Computed values

Task: estimate the HSE06 + SOC result for Ag2CdSiTe2Se2 [C2].
Answer: intrinsic carrier concentration at 600 K 1.5e+14 per cm³ and intrinsic carrier concentration at 900 K 1.7e+16 per cm³

Task: estimate the r2SCAN + SOC result for Mg2Si2AsP3 [C2].
Answer: intrinsic carrier concentration at 900 K 3.4e+15 per cm³

Q: What does HSE06 + SOC give for SrRh2B2 [Fddd]?
A: The intrinsic carrier concentration at 300 K is 5e+20 per cm³, the intrinsic carrier concentration at 600 K is 5.7e+20 per cm³ and the intrinsic carrier concentration at 900 K is 6.7e+20 per cm³.

Task: estimate the r2SCAN + SOC result for orthorhombic CeCsCuS3 [Cmcm, no. 63] (remark: The undoped crystal's own electrons and holes change the coefficient by 10 μV/K or more up to 10¹⁸ per cm³ at 600 K and up to 10¹⁹ at 900 K, and the second set's often at heavier doping and lower temperature too. Those values hang on the gap, and on giving electrons and holes the same relaxation time. r2SCAN usually makes a gap too narrow. HSE06 gives these bands a gap of 1.69 eV).
Answer: intrinsic carrier concentration at 600 K 1e+18 per cm³ and intrinsic carrier concentration at 900 K 2.1e+19 per cm³

Task: estimate the r2SCAN + SOC result for chalcopyrite-type zinc germanium phosphide.
Answer: intrinsic carrier concentration at 900 K 1.6e+16 per cm³

Task: estimate the r2SCAN + SOC result for hexagonal WS2 (tungsten disulfide) [P-6m2, no. 187] (remark: The undoped crystal's own electrons and holes change the coefficient by 10 μV/K or more up to 10¹⁸ per cm³ at 900 K, and the second set's often at heavier doping and lower temperature too. Those values hang on the gap, and on giving electrons and holes the same relaxation time. r2SCAN usually makes a gap too narrow. HSE06 gives these bands a gap of 1.59 eV).
Answer: intrinsic carrier concentration at 600 K 1.1e+15 per cm³ and intrinsic carrier concentration at 900 K 9.6e+16 per cm³

Task: estimate the r2SCAN + SOC result for trigonal Ca2In2S5 [P-3m1, no. 164] (remark: The undoped crystal's own electrons and holes change the coefficient by 10 μV/K or more up to 10¹⁸ per cm³ at 900 K, and the second set's often at heavier doping and lower temperature too. Those values hang on the gap, and on giving electrons and holes the same relaxation time. r2SCAN usually makes a gap too narrow. HSE06 gives these bands a gap of 1.64 eV).
Answer: intrinsic carrier concentration at 600 K 8.2e+14 per cm³ and intrinsic carrier concentration at 900 K 5.6e+16 per cm³

Q: What does r2SCAN + SOC give for BeSnAsP [I212121] (remark: The undoped crystal's own electrons and holes change the coefficient by 10 μV/K or more up to 10¹⁸ per cm³ at 900 K, and the second set's often at heavier doping and lower temperature too. Those values hang on the gap, and on giving electrons and holes the same relaxation time. r2SCAN usually makes a gap too narrow. HSE06 gives these bands a gap of 1.33 eV)?
A: The intrinsic carrier concentration at 600 K is 3.1e+15 per cm³ and the intrinsic carrier concentration at 900 K is 1.6e+17 per cm³.

Q: What does r2SCAN + SOC give for tetragonal B2Ru5Ta3 [P4/mbm, no. 127] (remark: The undoped crystal's own electrons and holes change the coefficient by 10 μV/K or more up to 10²¹ per cm³ at 300 K, up to 10²¹ at 600 K and up to 10²¹ at 900 K, and the second set's often at heavier doping and lower temperature too. Those values, of which some even have their sign reversed, hang on the overlap, and on giving electrons and holes the same relaxation time. r2SCAN can close a real gap. HSE06 gives these bands no gap)?
A: The intrinsic carrier concentration at 300 K is 5.2e+21 per cm³, the intrinsic carrier concentration at 600 K is 5.2e+21 per cm³ and the intrinsic carrier concentration at 900 K is 5.3e+21 per cm³.

Task: estimate the r2SCAN + SOC result for SmCuPb [P63mc] (remark: The undoped crystal's own electrons and holes change the coefficient by 10 μV/K or more up to 10²⁰ per cm³ at 300 K, up to 10²⁰ at 600 K and up to 10²¹ at 900 K, and the second set's often at heavier doping and lower temperature too. Those values, of which some even have their sign reversed, hang on the overlap, and on giving electrons and holes the same relaxation time. r2SCAN can close a real gap. In the DFT code and without spin-orbit coupling, HSE06 gives these bands no gap).
Answer: intrinsic carrier concentration at 300 K 3.2e+20 per cm³, intrinsic carrier concentration at 600 K 3.5e+20 per cm³ and intrinsic carrier concentration at 900 K 4.1e+20 per cm³

Task: estimate the HSE06 + SOC result for tetragonal Bi2Cu2O2STe [P4mm, no. 99].
Answer: intrinsic carrier concentration at 300 K 1.2e+17 per cm³, intrinsic carrier concentration at 600 K 5e+18 per cm³ and intrinsic carrier concentration at 900 K 2.3e+19 per cm³

Task: estimate the HSE06 + SOC result for cubic RuSbTa [F-43m, no. 216].
Answer: intrinsic carrier concentration at 600 K 4.4e+14 per cm³ and intrinsic carrier concentration at 900 K 5.6e+16 per cm³